Calculated properties

Formula	Symmetry	Functional	Volume [Å³ per atom]
Mg$_2$PAt	I-42d	DFT (PBEsol)	31